First-principles data

Mg3Bi in I4/mmm, #139
functional: DFT (r2SCAN)
Bi 6s contribution to N(E_F) in states per eV per Bi atom: 0.021
Bi 6p contribution to N(E_F) in states per eV per Bi atom: 0.31

Sr5Cu2Zn5 in C2/m, #12
functional: DFT (r2SCAN)
DOS at E_F: 0.59 per eV per atom

La2Pt4AuGa3 in P-4m2, #115
functional: DFT (r2SCAN)
ρλ along the worst axis: 25.4 ×10⁻¹⁶ Ω m²

YRu2RhGa4 in R-3m
functional: DFT (r2SCAN)
ω_p: 3.86 eV
root-mean-square Fermi velocity: 4.70 ×10⁵ m/s
interconnect figure of merit ρλ: 17.4 ×10⁻¹⁶ Ω m²
ω_p,min: 1.71 eV
highest plasma frequency ω_p in any direction: 4.58 eV
figure of merit ρλ along the optimal transport axis: 13.0 ×10⁻¹⁶ Ω m²

ScZr2Al in P4/mmm, #123
functional: DFT (r2SCAN)
Sc–Al nearest-neighbor distance: 3.10 Å
Zr–Zr nearest-neighbor distance: 3.10 Å

CuAgIn4 in I4/mcm, #140
functional: DFT (r2SCAN)
average volume per atom: 21.2 Å3/atom

K2F3 in Imma
functional: DFT (r2SCAN)
formation energy: -2.38 eV atom⁻¹

Ba3YTi2O9 in P-3m1, #164
functional: DFT (r2SCAN)
average net Bader charge per Ba atom: 1.58 e
average net Bader charge per Y atom: 2.19 e
average net Bader charge per Ti atom: 2.33 e
average net Bader charge per O atom: -1.29 e

hR24-WB3
functional: DFT (r2SCAN)
interband part of Im ε(ω) at a photon energy of 3 eV: 19
interband part of Im ε(ω) at a photon energy of 5 eV: 11

Sr3Rh4Ge4 in I-43m, #217
functional: DFT (r2SCAN)
CIELAB lightness: 71
CIE a*: 4
CIE 1976 b* coordinate: -4
CIELAB chroma C*: 6

Sc6NbAl5 in Immm, #71
functional: DFT (r2SCAN)
second-order elastic constant C11: 175 GPa
second-order elastic constant C12: 73.1 GPa
second-order elastic constant C13: 7.5 GPa
second-order elastic constant C22: 115 GPa
second-order elastic constant C23: 69.3 GPa
second-order elastic constant C33: 177 GPa

Sr3CrN4 in Pnma, #62
functional: DFT (r2SCAN)
V_zz(Cr): 1.91 ×10²¹ V/m²
EFG asymmetry parameter η at the Cr site: 0.25
absolute value of eQV_zz/h at the chromium nucleus: 6.95 MHz
highest Cr NQR frequency: 3.51 MHz

BaCa(CO3)2 in C2/c
functional: DFT (r2SCAN)
average Bader volume of Ba: 23.6 Å3
average Bader volume of Ca: 11.9 Å3
average Bader volume of C: 3.2 Å3
average Bader volume of O: 15.4 Å3

Ti2PdZn in I4/mmm, #139
functional: DFT (r2SCAN)
CIELAB lightness: 76
CIE a*: -1
CIE 1976 b* coordinate: 2
CIELAB chroma C*: 2

C15H15NO2 in P-1, #2
functional: r²SCAN+rVV10
energy above hull (E_hull): 159 meV per atom
atomisation energy per atom: 5.04 eV atom⁻¹
density ρ: 1.42 g/cc

NbNi2Te2Se in P2_1/m, #11
functional: r²SCAN+rVV10
formation energy: -0.47 eV atom⁻¹

La2YCu2Ga2 in R-3m, #166
functional: DFT (r2SCAN)
interband part of Im ε(ω) at a photon energy of 0.5 eV: 61
interband part of Im ε(ω) at a photon energy of 0.75 eV: 48
interband part of Im ε(ω) at a photon energy of 1 eV: 41
interband part of Im ε(ω) at a photon energy of 1.25 eV: 33
interband part of Im ε(ω) at a photon energy of 1.5 eV: 40
interband part of Im ε(ω) at a photon energy of 2 eV: 21

Pb4ZrTi3O12 in I4mm, #107
functional: DFT (r2SCAN)
Pb 6s electron count per atom (filled states): 1.8
VBM-referenced center of mass of the occupied Pb 6s partial DOS: -5.62 eV
Pb 6p electron count per atom (filled states): 0.9
VBM-referenced center of mass of the occupied Pb 6p partial DOS: -3.43 eV
Zr 4d electron count per atom (filled states): 1.8
VBM-referenced center of mass of the occupied Zr 4d partial DOS: -3.79 eV

TlMnNpSe3 in P2_1/m, #11, 237Np Mössbauer spectrum
functional: r²SCAN+rVV10
δ_IS (Np, rel. to NpAl2): 20 mm/s

Na3InF6 in R-3, #148
functional: DFT (r2SCAN)
average volume per atom: 14.0 Å3/atom

Hf5Ru6Ga in Immm, #71
functional: DFT (r2SCAN)
mean imaginary dielectric constant ε₂ due to interband transitions at wavelengths of 800 to 2500 nm: 19

NaCa2Al4(CO3)4(OH)8Cl in P4/nmm, #129
functional: r²SCAN+rVV10
O 2p electron count per atom (filled states): 5.0
VBM-referenced center of mass of the occupied O 2p partial DOS: -2.87 eV
Cl 3p electron count per atom (filled states): 5.6
VBM-referenced center of mass of the occupied Cl 3p partial DOS: -0.57 eV

Sr4InSnN2 in Amm2, #38
functional: r²SCAN+rVV10
DOS at E_F: 0.27 per eV per atom

CsFeF4 in Pmma
functional: r²SCAN+U
formation energy: -2.85 eV atom⁻¹